Calculated properties

KGaGe (P63/mmc) by DFT (LDA) -> lowest q = 0 optical phonon frequency ν_opt (minus sign if imaginary) 42.55 cm⁻¹